| Crystal | Symmetry | System | Method | Remark | Result |
|---|---|---|---|---|---|
| In4N3P | P-43m | neutral P interstitial, 32-atom cell, from the pure elements | r2SCAN+D4 | - | energy of formation 1.8 eV |
| Sn₂AuCu₂Ag | I4mm | - | PET-MAD-S 1.6 (machine-learned potential) | without LO-TO splitting | top zone-centre optical mode 178 cm⁻¹ |
| MoWO6 | P4mm | - | WC | doubtful: it includes the strain energy of another functional's geometry | enthalpy of mixing ΔH_mix from the P4/nmm end members WO₃ and MoO₃ 2.422 meV/atom |
| InS (indium monosulfide) | P6₃/mmc | two-dimensional (2D) nanosheet, 1-layer-thick film | PBE+D3(BJ) | - | E_vac − E_CBM 4.5 eV |
| ordered AlP₀.₂As₀.₄Sb₀.₄ | Cm | V_Al× defect (next to 1 As, 1 P and 2 Sb), 30-atom simulation cell, with respect to the elemental phases | DFT-PBE | - | energy of formation 2.9 eV |
| NaCl-type chromium monotelluride | - | Fe_Cr defect, site fraction 1/16 | DFT-PBE | - | average DOS within approximately ±0.4 eV of the Fermi level 0.555 states/eV per atom; near-E_F spin polarization 49.19 %; net spin magnetic moment per cell 62.09 μB; maximum atom-resolved spin moment 3.691 μB |
| IrSi (iridium monosilicide) | P2₁3 | Pd_Ir defect, site fraction 1/16 | DFT-PBEsol | - | computed E_LUMO − E_HOMO 0.000 eV |
| rutile germanium dioxide | P4₂/mnm | (1 0 1) facet, t_film = 7.3 Å | PBEsol+D3(BJ) | doubtful: it includes the strain energy of another functional's geometry | surface energy per unit area 2.1 J/m² |
| SnNiCuAg | F4̄3m | - | PET-OMat-S (machine-learned potential) | - | ΔE_f 0.0 eV atom⁻¹ |
| 2H-tungsten ditelluride | P6₃/mmc | two-dimensional (2D) nanosheet, 2-layer slab | r2SCAN+rVV10 | - | computed minimum direct band gap 1.131 eV |
| GeC₇ | P4̄3m | Ca_Ge defect, site fraction 1/8 | DFT-PBEsol | doubtful: it includes the strain energy of another functional's geometry | substitution energy E_sub 8.3 eV |
| Ni₂₀B₆Sn₃ | Fm3̄m | - | DFT-PBEsol | doubtful: the moment doesn't fit the electron count, so bands are partly filled on this k-mesh | maximum atom-resolved spin moment 0.048 μB |